| formula | theory | Ga-F bond distance to the departing ligand in the reactant complex [Å] | total Wiberg-Mayer bond order to the leaving ligand | inverse compliance constant of the breaking bond [N/m] | sum of Bader atomic charges over the leaving ligand in the reactant [e] | electronic bond dissociation energy without fragment relaxation [kJ mol⁻¹] |
|---|---|---|---|---|---|---|
| gas-phase reaction GaF2(OH) → GaF(OH) + F | PBE0-D3(BJ) | 1.730 | 0.70 | 438 | -0.71 | 503 |
| the gas-phase reaction GaF(OH)2 → Ga(OH)2 + F | PBE0-D3(BJ) | 1.746 | 0.67 | 403 | -0.73 | 516 |